r²SCAN+rVV10 with HSE06 band edges predicts that P-4m2 InGaAs2(100) [zincblende (110)] on I-42d CdGeAs2(101), fit 2 has a valence band offset (InGaAs2 relative to CdGeAs2) of -0.224 eV and a conduction band offset (InGaAs2 relative to CdGeAs2) of -0.118 eV.
r²SCAN+rVV10 with HSE06 band edges gives LiF(100) grown on CdTe(110), coincidence cell 2 a valence band offset (LiF relative to CdTe) of -4.04 eV and a conduction band offset (LiF relative to CdTe) of 6.52 eV.
r²SCAN+rVV10 with HSE06 band edges gives MgI2(0001) grown on SrF2(111) a valence band offset (MgI2 relative to SrF2) of 2.67 eV and a conduction band offset (MgI2 relative to SrF2) of -2.26 eV.
r²SCAN+rVV10 with HSE06 band edges predicts that NdBO3(100) grown on trigonal SiO2(10-10) (remark: 4f levels left out) has a valence band offset (NdBO3 relative to SiO2) of 1.18 eV and a conduction band offset (NdBO3 relative to SiO2) of -0.264 eV.
r²SCAN+rVV10 with HSE06 band edges gives BiGaO3(010) grown on 4H SiC(11-20) a valence band offset (BiGaO3 relative to SiC) of -1.10 eV and a conduction band offset (BiGaO3 relative to SiC) of -1.30 eV.
r²SCAN+rVV10 with HSE06 band edges predicts that LaSeF(10-10) grown on LiF(100) has a valence band offset (LaSeF relative to LiF) of 4.55 eV and a conduction band offset (LaSeF relative to LiF) of -4.85 eV.
r²SCAN+rVV10 with HSE06 band edges gives CaF2(111) grown on SnSe2(0001) a valence band offset (CaF2 relative to SnSe2) of -2.99 eV and a conduction band offset (CaF2 relative to SnSe2) of 5.23 eV.
r²SCAN+rVV10 with HSE06 band edges predicts that CdCl2(0001) grown on ThO2(111) has a valence band offset (CdCl2 relative to ThO2) of -2.18 eV and a conduction band offset (CdCl2 relative to ThO2) of -3.35 eV.
r²SCAN+rVV10 with HSE06 band edges gives hexagonal MoS2(0001) grown on Ca2SnO4(010) a valence band offset (MoS2 relative to Ca2SnO4) of 0.919 eV and a conduction band offset (MoS2 relative to Ca2SnO4) of -2.11 eV.
r²SCAN+rVV10 with HSE06 band edges gives LiCl(100) grown on InF3(10-14) a valence band offset (LiCl relative to InF3) of 2.55 eV and a conduction band offset (LiCl relative to InF3) of 4.01 eV.
r²SCAN+rVV10 with HSE06 band edges gives CaZrO3(010) grown on SrBi2Ta2O9(100) a valence band offset (CaZrO3 relative to SrBi2Ta2O9) of -0.310 eV and a conduction band offset (CaZrO3 relative to SrBi2Ta2O9) of 1.59 eV.
r²SCAN+rVV10 with HSE06 band edges gives CaO2(001) grown on PbS(100) a valence band offset (CaO2 relative to PbS) of -2.31 eV and a conduction band offset (CaO2 relative to PbS) of 2.36 eV.
r²SCAN+rVV10 with HSE06 band edges predicts that LaTaO4(100) grown on SrHfO3(001) has a valence band offset (LaTaO4 relative to SrHfO3) of -1.57 eV and a conduction band offset (LaTaO4 relative to SrHfO3) of -2.31 eV.
r²SCAN+rVV10 with HSE06 band edges gives P-3m1 MgBr2(0001) on F-43m GaP(110), fit 3 a valence band offset (MgBr2 relative to GaP) of -2.22 eV and a conduction band offset (MgBr2 relative to GaP) of 1.03 eV.
r²SCAN+rVV10 with HSE06 band edges predicts that RbO(001) grown on MnPS3(001) has a valence band offset (RbO relative to MnPS3) of 1.61 eV and a conduction band offset (RbO relative to MnPS3) of 2.12 eV.
r²SCAN+rVV10 with HSE06 band edges predicts that Xe(100) grown on ZnIn2Te4(001), coincidence cell 2 has a valence band offset (Xe relative to ZnIn2Te4) of -3.13 eV and a conduction band offset (Xe relative to ZnIn2Te4) of 2.40 eV.
r²SCAN+rVV10 with HSE06 band edges predicts that Li2PdO2(001) grown on Ag4SiO4(101) has a valence band offset (Li2PdO2 relative to Ag4SiO4) of 0.410 eV and a conduction band offset (Li2PdO2 relative to Ag4SiO4) of 1.86 eV.
r²SCAN+rVV10 with HSE06 band edges predicts that CaO(100) grown on InGaO3(0001), coincidence cell 2 has a valence band offset (CaO relative to InGaO3) of 1.93 eV and a conduction band offset (CaO relative to InGaO3) of 3.95 eV.
r²SCAN+rVV10 with HSE06 band edges predicts that KMgF3(100) grown on CsF(100) has a valence band offset (KMgF3 relative to CsF) of -0.633 eV and a conduction band offset (KMgF3 relative to CsF) of 1.82 eV.
r²SCAN+rVV10 with HSE06 band edges predicts that P4/nmm WO3(001) on Pmc21 AlGaN2(100) [wurtzite (11-20)] has a valence band offset (WO3 relative to AlGaN2) of -1.65 eV and a conduction band offset (WO3 relative to AlGaN2) of -4.37 eV.
r²SCAN+rVV10 with HSE06 band edges predicts that LiF(100) grown on ZnTe(100) has a valence band offset (LiF relative to ZnTe) of -5.50 eV and a conduction band offset (LiF relative to ZnTe) of 4.31 eV.
r²SCAN+rVV10 with HSE06 band edges predicts that P63mc ZnO(11-20) on I41/amd TiO2(112), fit 3 has a valence band offset (ZnO relative to TiO2) of 0.599 eV and a conduction band offset (ZnO relative to TiO2) of -0.472 eV. As measured, the interface of TiO2 with ZnO has a valence band offset of 0.06 eV (ZnO's edge is the higher, nanostructure, ZnO nanosheets on rutile TiO2 nanowires, XPS) and a conduction band offset of 0.1 eV (ZnO's edge is the higher, nanostructure, ZnO nanosheets on rutile TiO2 nanowires, XPS and optical gaps).
r²SCAN+rVV10 with HSE06 band edges gives BeS(110) grown on KErTe2(10-14) (remark: 4f levels left out) a valence band offset (BeS relative to KErTe2) of -1.88 eV and a conduction band offset (BeS relative to KErTe2) of 0.553 eV.
r²SCAN+rVV10 with HSE06 band edges predicts that P42/nmc ZrO2(001) on Pnma CsPbBr3(010) has a valence band offset (ZrO2 relative to CsPbBr3) of -2.54 eV and a conduction band offset (ZrO2 relative to CsPbBr3) of 1.49 eV.